Simulation summary

| formula | space group | system | experiment | functional | remark | result |
|---|---|---|---|---|---|---|
| CeNiB4 | I4/mmm | - | a = 7.626, c = 8.6 Å (298 K) | DFT-r2SCAN | - | lattice parameter along the a axis 7.599 angstrom; c-axis length 8.572 angstrom |
| Pt5Co | - | (110) surface slab, ≈8-Å-thick layer, film plane {100} in the underlying cubic frame, outermost Co exchanged for Ni | - | DFT-HSE06 | - | calculated band gap 0.00 eV |
| RhIr3 | - | (0001) surface slab, thickness ~11 Å, Cu replacing the outermost Ir atoms | - | DFT-r2SCAN | - | density of states N(E) averaged over approximately E_F ± 0.2 eV 1.076 states/eV per atom |
| W3TaSe7Te | P3m1 | - | - | r2SCAN+D3(BJ) | - | heat of formation -0.59 eV/atom |
| MgLa2InN | P4/mmm | neutral Mg vacancy, 30-atom cell | - | DFT-r2SCAN | - | density of states N(E) averaged over approximately E_F ± 0.4 eV 0.482 states/eV per atom |
| RuSn2 | I4/mcm | Pb substituting for Ru, 1 in 8 | - | SOGGA11 | doubtful: it includes the strain energy of another functional's geometry | ΔE_sub 1.46 eV |
| CuPt2 | - | (0001) surface slab, thickness ~13 Å, Pd replacing the outermost Pt atoms | - | DFT-r2SCAN | - | E_vac − E_F 5.20 eV |
| Pt2BaAsSb (010) | P21/m | film thickness 9.3 Å | - | WC | - | E_vac − E_F 3.76 eV |
| Ba3SrNb2O9 | P-3m1 | - | - | DFT-r2SCAN | - | elastic modulus C44 60.75 GPa; Poisson's ratio (Hill) 0.261; longitudinal acoustic velocity (polycrystalline average) 5.430 km/s; transverse elastic wave velocity in the polycrystal 3.090 km/s; θ_D from the mean sound velocity 408.5 K |
| In4MnMgSe7S | Cm | - | - | DFT-PBEsol | - | spin polarization near the Fermi level 49.66 %; largest local spin magnetic moment μ_spin 4.025 μB |
| Ni2CoTe2 (010) | Ibam | film thickness 15.5 Å | - | r2SCAN+rVV10 | - | E_vac − E_F 4.42 eV |
| AlB6N7 | C2 | neutral Al monovacancy (V_Al), 56-atom supercell, elemental reference states | - | DFT-HSE06 | - | defect formation energy 7.09 eV |
| GeAs2Te4 | R-3m | freestanding sheet, layer count 2 | - | HISS | - | calculated band gap 0.79 eV |
| SnBaS3 (001) | Pnma | film thickness 14.5 Å | - | DFT (LDA) | - | calculated smallest direct gap 0.933 eV |
| Ca2NF (001) | Fd-3m | film thickness 12.3 Å | - | DFT-r2SCAN | - | specific surface energy 0.69 J m-2 |
| InBiSb2Te6 | Pm | freestanding sheet, layer count 2 | - | DFT (LDA) | doubtful: the gap is so narrow that the bands may be crossed or inverted | calculated band gap 0.09 eV |
| Al3CuSc2YGe2 (010) | Amm2 | film thickness 17.7 Å | - | vdW-DF | - | density of states N(E) averaged over approximately E_F ± 0.2 eV 0.456 states/eV per atom |
| PdMoP2 | P63/mmc | - | - | vdW-DF-cx | - | density of states N(E) averaged over approximately E_F ± 0.4 eV 0.348 states/eV per atom |
| D019 WIr3 | P63/mmc | Y substituting for W, 25% Y | - | LAK | - | density of states N(E) averaged over approximately E_F ± 0.4 eV 0.412 states/eV per atom |
| AlGa2Zr | I-4m2 | - | - | MS-B86bl | doubtful: it includes the strain energy of another functional's geometry | heat of formation -0.55 eV/atom |
| Rb2NaMnO4 | P21/m | - | - | DFT-r2SCAN | - | calculated largest E_g near the Fermi energy 1.954 eV; calculated HOMO-LUMO gap 1.954 eV |
| cinnabar (HgS) | P3221 | Nb on the Hg site (Nb_Hg), 1 out of 12 | - | PET-OMat-S (machine-learned potential) | doubtful: it includes the strain energy of another functional's geometry | ΔE_sub 0.51 eV |
| Al5Au7 | C2/m | - | - | DFT-r2SCAN | - | lattice parameter along the a axis 13.46 angstrom; b lattice parameter 3.297 angstrom; c-axis length 10.55 angstrom |
| GaZnAgS3 (010) | Cm | film thickness 3.8 Å | - | DFT-PBEsol | - | specific surface energy 0.35 J m-2 |
| LaCuO3 | R-3c | Hf substituting for Cu, 1 in 8 | - | DFT-PBEsol | - | density of states N(E) averaged over approximately E_F ± 0.4 eV 0.268 states/eV per atom |
| MgCd2HgTe4 | Pm | - | - | mBJ | - | calculated largest E_g near the Fermi energy 1.276 eV; calculated HOMO-LUMO gap 1.276 eV |
| MoW2N3 | C2 | neutral N monovacancy (V_N), supercell of 36 atoms | - | DFT-PBEsol | - | density of states N(E) averaged over approximately E_F ± 0.4 eV 0.477 states/eV per atom |
| Sc2ZrCoCu2Al3 | Amm2 | - | - | DFT-r2SCAN | - | density of states N(E) averaged over approximately E_F ± 0.2 eV 0.879 states/eV per atom |
| HfZr3Sb2As2 | P3m1 | neutral Zr vacancy (site 3 of 3), 32-atom cell, from the pure elements | - | PET-MAD-S 1.6 (machine-learned potential) | - | defect formation energy 2.27 eV |
| Al8Mn4Ca | I4/mmm | neutral Mn monovacancy (V_Mn), supercell of 26 atoms | - | DFT-HSE06 | - | density of states N(E) averaged over approximately E_F ± 0.4 eV 0.357 states/eV per atom; spin polarization near the Fermi level -30.68 %; total magnetization of the cell 20.54 μB; largest local spin magnetic moment μ_spin 3.392 μB |
| InZnHf4C2 (11-20) | P-6m2 | film thickness 4.9 Å | - | DFT-HSE06 | - | density of states N(E) averaged over approximately E_F ± 0.2 eV 0.540 states/eV per atom |
| GeSb2Te4 | Pbam | freestanding sheet, layer number N = 1 | - | DFT-HSE06 | - | calculated smallest direct gap 1.333 eV |